Calculated properties

r²SCAN gives TiTa2Ge2 (space group P4/mbm, No. 127) a net moment of 0.00 μB per atom.